## MgZnO2 (R-3m), (10-10) surface, 5.3 Å film
DFT (PBE) results
electron affinity: 3.8 eV

## Zn2SnSiO6 (R3)
SevenNet-l3i5 (machine-learned potential) results
volume: 10 Å³/atom

## ordered Cd0.5Zn0.5S (P3m1), Mn atom occupying a Zn lattice site (site 1 of 2), sublattice concentration 1/8
DFT (PBEsol) results
calculated widest gap near the Fermi level: 1.028 eV
calculated gap between filled and empty levels: 1.028 eV

## WMo3Se6Te2 (Pm)
HSE06@PBE results
calculated band gap: 1.2 eV

## PbO (lead oxide) (Pmn21), two-dimensional crystal, layer number N = 1
rev-vdW-DF2 results
mean distance to the nearest neighbour: 2.242 Å
height between the outermost atoms: 2.788 Å
lattice constant a: 3.520 Å
lattice constant b: 3.554 Å

## Ta3CN2 (Amm2), (010) facet, 9.1 Å slab
rev-vdW-DF2 results
work function: 4.7 eV

## In3GaSb2P2 (Cmm2)
DFT (PBEsol) results
remark: doubtful
shear modulus (Hill average): 27.07 GPa
Young's modulus (Hill average): 69.77 GPa
Poisson's ratio (Hill average): 0.288
Vickers hardness (empirical estimate): 4.088 GPa
longitudinal speed of sound in a polycrystal: 4.151 km/s
transverse speed of sound in a polycrystal: 2.263 km/s

## MnP (manganese phosphide), film, in (001) orientation,, ≈9-Å-thick layer
DFT (PBE) results
density of states within about 0.2 eV of the Fermi level: 0.629 states/eV per atom
spin polarisation near the Fermi level: -39.12 %
largest spin moment on one atom: 2.277 μB